Calculated properties

crystal & space group & case & functional & remark & result \\
\hline
α-Al$_{2}$O$_{3}$ & R$\bar{3}$c, No. 167 & defect pair of N at the O position and N at the O position, q = +1, point group C1 & RPBE at r2SCAN's lattice & - & N-N bond distance at the defect site 1.450 Å \\
O-vacancy defect in a-In-Ga-Zn-O of metal composition In:Ga:Zn = 3:1:2 (atomic) & - & realization no. 2 of the 168-atom cell & HISS + transition-state theory with r2SCAN prefactors & a learned potential made the glass; not checked against measurements & log10 of the effective defect diffusivity in cm²/s at 100 °C, Fermi level at the conduction band minimum, including trapping at charge 0 -18.7 \\
C-type La$_{2}$O$_{3}$ & - & Ta interstitial defect & HSE06 & - & nearest-neighbour Ta–O distance, charge state -1 2.37 Å \\
polar Pca2₁ ZrO$_{2}$ containing La on 6.25% of cation sites together with compensating O-site vacancies on 1.56% of O sites & - & in-plane lattice fixed to the polar phase's (001) plane at -1% biaxial strain, most stable orientation of this phase, one Zr$_{30}$La$_{2}$O$_{63}$ special quasirandom structure & LDA & not checked against measurements & energy difference from the polar Pca2_1 film, E − E$_{film}$(Pca2_1) 0.0 meV per formula unit \\
SiH$_{3}$CH$_{3}$ surface species on the silicon termination of C54-TiSi$_{2}$(111) with CH$_{3}$ preadsorbed at an areal density of 10.3 nm⁻² & - & supercell area of 1.36 nm² & optB88-vdW//rev-vdW-DF2 & the same calculation in rev-vdW-DF2 missed its lab check on clean surfaces; the surface itself rearranges; the layer rearranges into a lower form than its reference; the layer has a lower arrangement that the search missed; may include a further rebuilding of the surface & surface binding energy of the adsorbate, E$_{b}$ (negative if bound) -0.35 eV \\
a-SiO$_{2}$ with OH (reconstructed) + 2.8 HF nm⁻² & - & recoil ejection of SiF2 from the surface, SiF$_{2}$ launched outward along the surface normal with 20.83 eV, all its atoms at one velocity, 2 Si-O surface bonds, Si 3.09 Å below the highest atom, 1.45 nm² cell at 0 K, single run, the outgoing fragment being the kicked atoms with any ligands still hanging on, minus any that broke away & r2SCAN molecular dynamics & a learned potential made the glass & E$_{kin}$,n of the outgoing fragment at 6.9 fs 18.95 eV; E$_{kin}$,n of the outgoing fragment at 13.7 fs 15.22 eV; E$_{kin}$,n of the outgoing fragment at 22.53 fs 10.64 eV; E$_{kin}$,n of the outgoing fragment at 32.47 fs 6.72 eV; E$_{kin}$,n of the outgoing fragment at 45.17 fs 3.79 eV; E$_{kin}$,n of the outgoing fragment at 63.17 fs 1.36 eV \\
C-type O$_{3}$Sc$_{2}$ & - & interstitial Pt diffusion, path: the lowest for long-range travel, charge +2 & HSE06 & a rival form or path lies close; not checked against measurements & lowest eigenvalue of the saddle-point elastic dipole tensor relative to the orientation-averaged ground state (positive for lattice expansion) -2.6 eV; intermediate principal value of the saddle-point elastic dipole tensor relative to the orientation-averaged ground state (positive = expansive) 8.7 eV; largest principal value of the saddle-point elastic dipole tensor relative to the orientationally averaged ground-state dipole tensor (positive for lattice expansion) 14.3 eV \\
pristine monoclinic HfO$_{2}$(001) & - & etch step COF2(g) → COF (on 1 Hf and 1 O) + F (on 2 Hf), with the surface's Hf-O formed, and Hf-O parted (COF2 breaking its C-F bond), 1.06 nm² supercell & r2SCAN+rVV10 & not checked against measurements; a higher saddle may lie on the way; no saddle was found; the barrier from the intact adsorbed state is unknown; the saddle covers only a later part of the step; the surface is metastable, as it has a lower form & activation barrier relative to the initial state 0.00 eV \\
elementary step Cu(dmap)2* → Cu(CH$_{3}$N(CH$_{3}$)CH$_{2}$CH(CH$_{2}$)O)(dmap)* + H* over Al-terminated θ-phase CuAl$_{2}$(001) carrying 2.7 CH$_{3}$CH(CH$_{2}$)CH$_{3}$ nm⁻² & - & 1.83 nm² cell, dmap: 1-dimethylamino-2-propoxide & optB88-vdW//rev-vdW-DF2 & the same calculation in rev-vdW-DF2 missed its lab check on clean surfaces' barriers; the surface itself rearranges; the layer rearranges into a higher form than its reference, and a lower one may exist; the search may have missed a lower arrangement of the layer; it binds differently on the clean surface & change in transition-state energy from the clean surface, with both energies relative to the gas 0.45 eV \\
vanadium on Zr's site in free-standing monolayer ZrNCl (β) & - & - & dielectric-dependent range-separated hybrid r2SCAN & - & q$_{max}$ (stable charge states) 1 e; most negative thermodynamically stable charge -1 e \\
amorphous oxide of In and Zn in the atomic ratio 1:3 & - & O atom (bonded to 1 In and 3 Zn at 1.95 to 2.09 Å), no defects, quench #7 & r2SCAN & such values missed their lab check; a learned potential made the glass & nuclear quadrupole coupling constant C_Q of ¹⁷O 2.16 MHz; asymmetry η$_{Q}$ of the quadrupole coupling tensor 0.58 \\
amorphous SiO$_{2}$ sandwiched between TiN(001) electrodes with 1.7 additional O atoms/nm² & - & O atom (bonded to 2 Si at 1.62 to 1.65 Å with an angle of 127°; 2.8 Å from the defect's centre; 4.3 Å into the amorphous SiO2 from the electrode's outer plane) at N on O's site (1.9 Å into the amorphous SiO2 from the electrode's outer plane) in a stack & r2SCAN ΔSCF & atoms' shifts narrowly missed their lab check; one small model of the interface & O 1s CLS vs. the same atom with the defect absent -0.51 eV \\
the reactant complex of the gas-phase protolysis SnCl2 + HN(CH3)2 → Sn(N(CH3)2)Cl + HCl & - & singlet & r2SCAN-D4//ωB97X-D3(BJ) & not checked against measurements & H − H(separated reactants) at 298 K -112.9 kJ/mol \\
reaction SiBr* → Br* + Si* on Si-terminated ZrSi2(021) (axes c < a < b) & - & - & RPBE//rev-vdW-DF2 & - & transition-state energy relative to the adsorbed reactant 0.77 eV \\
the product complex of the gas-phase abstraction Cu(dmap)2 + OH → Cu(CH3N(CH3)CHCH(CH3)O)(dmap) + H2O & - & singlet; dmap: 1-dimethylamino-2-propoxide & ωB97X-D3(BJ) & - & C–H separation for the bond that undergoes scission in the reaction 3.02 Å; bond order (Mayer) of the C–H bond broken on going from reactants to products 0.00; r(O–H) for the bond made in the reaction 1.00 Å; Mayer bond index of the O-H bond that the reaction creates 0.94 \\
bare Ir(111) surface & - & band of the bend of CH bonded to two C and Co (the 5th highest in wavenumber of 6 such; 2 modes per cell) at the reacting site after the step CoCp(CO)2 → Co(C5H5)(CO)* + CO*, 1.0 nm² surface cell & rev-vdW-DF2 & such values missed their lab check in r2SCAN+rVV10; the product may have lower forms & intensity-weighted centroid of the harmonic frequencies 918 cm^-1 \\